Computed values

Y3CuAg2Mg3 [P-62m, no. 189] was studied in PET-MAD-S 1.6 (machine-learned potential) (remark: without LO-TO splitting), where its highest phonon wavenumber at q = 0 (without LO–TO splitting) equals 239 cm-1.